Calculated properties

HSE06-D3(BJ)//r2SCAN+rVV10 gives the reaction O-Zr(C5H5)(NMe2)2* + H2O → O-Zr(C5H5)(NMe2)(OH)* + HNMe2 (co-reactant's ligand exchange; following O-H* + ZrCp(NMe2)3 → O-Zr(C5H5)(NMe2)2* + HNMe2; the grafted Zr is bonded to two O and one OH of the surface) on (001) surface of monoclinic HfO2, hydroxylated with 7.6 bridging OH per nm² (1.06 nm² surface cell) a theoretical thin-slab band gap including surface states before the reaction of 4.64 eV, a highest occupied level of the slab relative to the vacuum level before the reaction of -5.83 eV, a pre-reaction slab LUMO (vs. vacuum) of -1.19 eV, a theoretical gap between the highest occupied and lowest unoccupied levels of the thin slab at the transition state (surface states included) of 4.49 eV, a theoretical post-reaction bandgap of the thin slab with surface states included and any volatile product desorbed of 4.68 eV and an E_HOMO (slab, vs. vacuum, after reaction, any gas product removed) of -6.50 eV.

HSE06-D3(BJ)//r2SCAN+rVV10 gives the etch step (*Ge)(*GeH)2Ge• + SF4(g) → (*Ge)(*GeH)2GeF + SF3(g) (the dangling bond taking F from SF4) on H-terminated Ge(110) (one H per surface Ge atom) (1.36 nm² supercell) (remark: a structure isn't fully relaxed; its k-points omit Γ, so the gap may be too wide) a theoretical HOMO–LUMO gap of the thin slab after the step (including surface states, any gaseous product removed) of 2.48 eV, a vacuum-aligned highest occupied level of the product slab, free of gaseous products of -5.36 eV and a lowest unoccupied orbital energy ε_LUMO of the slab relative to E_vac (post-step, any volatile product removed) of -2.88 eV.

HSE06-D3(BJ)//r2SCAN+rVV10 gives the etch step F2(g) → F (on 2 La and 1 O) + F (on 3 La), with the surface's La-O formed (F2 breaking its F-F bond) on bare (0001) face of hexagonal-phase La2O3 (1.20 nm² supercell) a theoretical band gap of the thin slab before the reaction step, including surface states of 5.38 eV, a highest occupied level of the slab relative to the vacuum level before reaction of -6.45 eV, an E_LUMO (slab, before reaction, vs. vacuum) of -1.07 eV and a theoretical energy gap Eg of the thin slab with its surface states after reaction, before product desorption of 3.32 eV.

HSE06-D3(BJ)//r2SCAN+rVV10 gives the reaction O-H* + InMe3 → O-InMe2* + CH4 (first ligand exchange) on α-cristobalite SiO2 (101) bearing 2.4 Me3SiO groups/nm² and 2.4 OH/nm² (1.63 nm² surface cell) a theoretical thin-slab band gap including surface states before the reaction of 6.71 eV, a highest occupied level of the slab relative to the vacuum level before the reaction of -7.53 eV, a pre-reaction slab LUMO (vs. vacuum) of -0.82 eV, a theoretical gap between the highest occupied and lowest unoccupied levels of the thin slab at the transition state (surface states included) of 5.75 eV, a theoretical post-reaction bandgap of the thin slab with surface states included and any volatile product desorbed of 5.88 eV and an E_HOMO (slab, vs. vacuum, after reaction, any gas product removed) of -6.78 eV.

HSE06-D3(BJ)//r2SCAN+rVV10 predicts that the etch step (*Si)(*SiF)2SiF + NH3(g) → (*Si)(*SiF)2Si(NH2) + HF(g) (NH3 replacing F) on F-terminated Si(110) (one F per surface Si atom) (1.25 nm² supercell) (remark: its k-points omit Γ, so the gap may be too wide) has a theoretical band gap of the thin slab before the reaction step, including surface states of 2.43 eV, a highest occupied level of the slab relative to the vacuum level before reaction of -7.38 eV, an E_LUMO (slab, before reaction, vs. vacuum) of -4.95 eV, a theoretical HOMO–LUMO gap of the thin slab after the step (including surface states, any gaseous product removed) of 2.44 eV, a vacuum-aligned highest occupied level of the product slab, free of gaseous products of -7.08 eV and a lowest unoccupied orbital energy ε_LUMO of the slab relative to E_vac (post-step, any volatile product removed) of -4.64 eV.

HSE06-D3(BJ)//r2SCAN+rVV10 predicts that the etch step *OH + *OH → *O + H2O(g) (H2O forming from OH and a neighbouring OH; once the site has reacted with 2 HCl) on adsorbate-free amorphous Al2O3 (O site with starting neighbours H 0.97 Å, Al 1.85 Å, Al 1.88 Å, Al 2.40 Å, the 0.97 Å bond being cleaved, cell area 1.11 nm²) (remark: one patch of a glass that a learned potential made; the initial surface may have a lower form) has a theoretical band gap of the thin slab before the reaction step, including surface states of 5.56 eV, a highest occupied level of the slab relative to the vacuum level before reaction of -8.43 eV and an E_LUMO (slab, before reaction, vs. vacuum) of -2.87 eV.

HSE06-D3(BJ)//r2SCAN+rVV10 gives the reaction Sn(NMe2)4 → Sn(NMe2)3* + NMe2* (dissociative adsorption) on clean anatase-TiO2(101) (1.16 nm² surface cell) a theoretical thin-slab band gap including surface states before the reaction of 4.04 eV, a highest occupied level of the slab relative to the vacuum level before the reaction of -8.58 eV, a pre-reaction slab LUMO (vs. vacuum) of -4.55 eV and a theoretical band gap Eg of the thin slab with its surface states in the product-adsorbed configuration of 2.17 eV.

r2SCAN+rVV10 gives the etch step HCl(g) → Cl (on 1 Zn) + H (on 1 S), with the surface's Zn-S parted (HCl splitting its H-Cl bond, starting over Zn and S) on bare zinc-blende ZnS(110) (1.22 nm² supercell) (remark: its k-points omit Γ, so the gap may be too wide) a theoretical band gap of the thin slab before the reaction step, including surface states of 3.59 eV, a theoretical gap between the highest occupied and lowest unoccupied levels of the thin slab at the TS, including surface states of 3.60 eV and a theoretical energy gap Eg of the thin slab with its surface states after reaction, before product desorption of 3.55 eV.

HSE06-D3(BJ)//r2SCAN+rVV10 gives the etch step (*N)SiF3 + HF(g) + HF(g) → *NH + HF(g) + SiF4(g) (HF breaking the last Si-N back bond, with a second HF as the proton's relay; once the site has reacted with 2 HF) on amorphous Si3N4 with 4.3 NH2 and 4.3 NH per nm² (at the Si that starts bonded to F at 1.57, F at 1.58, F at 1.59 and N at 1.68 Å, whose 1.68 Å bond breaks, 1.16 nm² cell) (remark: its edge-sharing tetrahedra may be unusually reactive; one patch of a glass that a learned potential made; one site of one small amorphous model; the reference surface relaxed to a lower form; the surface is metastable, as it has a lower form) a theoretical HOMO–LUMO gap of the thin slab after the step (including surface states, any gaseous product removed) of 4.49 eV, a vacuum-aligned highest occupied level of the product slab, free of gaseous products of -5.34 eV and a lowest unoccupied orbital energy ε_LUMO of the slab relative to E_vac (post-step, any volatile product removed) of -0.84 eV.

HSE06-D3(BJ)//r2SCAN+rVV10 gives the etch step *AlF + HF(g) → *AlF-F + H (on 1 N) (HF splitting its H-F bond) on AlN(0001) with ¾ ML of F (1 ML = one per top Al) (at a site with one Al that starts bonded to F at 1.67, N at 1.91, N at 1.93 and N at 1.93 Å, 1.00 nm² cell) (remark: one edge is a state of the slab's back; the polar slab has an unscreened field) a theoretical band gap of the thin slab before the reaction step, including surface states of 3.95 eV, a highest occupied level of the slab relative to the vacuum level before reaction of -9.03 eV, an E_LUMO (slab, before reaction, vs. vacuum) of -5.08 eV and a theoretical energy gap Eg of the thin slab with its surface states after reaction, before product desorption of 3.95 eV.

r2SCAN+rVV10 gives the etch step (*NH)(*O)SiF2 + HF(g) + NH3(g) → (*NH)SiF3 + *OH + NH3(g) (HF breaking the Si-O back bond, with NH3 as the proton's relay; once the site has reacted with 1 HF) on amorphous Si2N2O with surface concentrations [NH2] = 1.7 nm⁻², [OH] = 3.4 nm⁻² and [NH] = 3.4 nm⁻² (at the Si initially bonded to F at 1.58 and 1.60 Å, O at 1.62 Å and N at 1.68 Å, breaking its 1.62 Å bond, 1.18 nm² cell) (remark: its edge-sharing tetrahedra may be unusually reactive; one patch of a glass that a learned potential made; one site of one small amorphous model; the surface is metastable, as it has a lower form) a theoretical HOMO–LUMO gap of the thin slab after the step (including surface states, any gaseous product removed) of 4.49 eV.

HSE06-D3(BJ)//r2SCAN+rVV10 gives the reaction F* + H* → HF(g) (recombinative desorption) at facing atoms of two dimer rows (Ge-F and Ge-H) on otherwise H-terminated Si(001)-(2×1) (2.36 nm² surface cell) (remark: a state with two lone dangling bonds may have a lower, spin-polarized form; its k-points omit Γ, so the gap may be too wide) a theoretical post-reaction bandgap of the thin slab with surface states included and any volatile product desorbed of 1.38 eV, an E_HOMO (slab, vs. vacuum, after reaction, any gas product removed) of -5.30 eV and a lowest unoccupied orbital energy of the slab on the vacuum scale after the step, once any gaseous product has left of -3.91 eV.

HSE06-D3(BJ)//r2SCAN+rVV10 gives a neutral S atom on Si's site in 2×1-reconstructed, hydrogen-passivated silicon (001) surface under −3.0% epitaxial strain (2.22 nm² surface cell) (remark: a carrier lies partly on the slab's underside; its electronic state is in doubt; its k-points omit Γ, so the gap may be too wide) a theoretical gap of the thin slab with its surface states (with S in the fourth atomic layer (under a dimer row)) of 0.31 eV, a highest occupied level of the slab (with S in the fourth atomic layer (under a dimer row), relative to vacuum) of -3.74 eV and a lowest unoccupied level of the slab (with S in the fourth atomic layer (under a dimer row), relative to vacuum) of -3.43 eV.

HSE06-D3(BJ)//r2SCAN+rVV10 gives the etch step HCl(g) → Cl (on 1 In) + H (on 1 P) (HCl splitting its H-Cl bond, starting over In and P) on bare (110) surface of InP (1.47 nm² supercell) (remark: its k-points omit Γ, so the gap may be too wide) a theoretical band gap of the thin slab before the reaction step, including surface states of 2.24 eV, a highest occupied level of the slab relative to the vacuum level before reaction of -5.86 eV, an E_LUMO (slab, before reaction, vs. vacuum) of -3.61 eV and a theoretical energy gap Eg of the thin slab with its surface states after reaction, before product desorption of 2.24 eV.

HSE06-D3(BJ)//r2SCAN+rVV10 predicts that the etch step CH2F2(g) → CH2F (on 1 Sb) + F (on 1 Ga) (CH2F2 breaking its C-F bond) on bare (110) surface of GaSb (1.58 nm² supercell) (remark: its k-points omit Γ, so the gap may be too wide) has a theoretical band gap of the thin slab before the reaction step, including surface states of 1.67 eV, a highest occupied level of the slab relative to the vacuum level before reaction of -5.24 eV, an E_LUMO (slab, before reaction, vs. vacuum) of -3.57 eV, a theoretical gap between the highest occupied and lowest unoccupied levels of the thin slab at the TS, including surface states of 1.64 eV and a theoretical energy gap Eg of the thin slab with its surface states after reaction, before product desorption of 1.61 eV.

HSE06-D3(BJ)//r2SCAN+rVV10 gives the etch step (*F)(*O)2(*OH)GaF2 → the surface without it + GaF3(g) (GaF3 leaving; once the site has reacted with 3 HF) on pristine β-Ga2O3(010) (1.37 nm² supercell) (remark: it's only for a move to another site; the saddle may be that of another motion; the surface is metastable, as it has a lower form) a theoretical gap between the highest occupied and lowest unoccupied levels of the thin slab at the TS, including surface states of 2.97 eV.